compound; symmetry; theory; refractive index along the b axis at 589 nm; refractive index at 589 nm for light polarized nearly perpendicular to the ab plane; n(589 nm) at 3° from the a axis
K5SnAs3; P21/c; r²SCAN+rVV10 shifted to the HSE06 gap; 2.79; 3.28; 3.39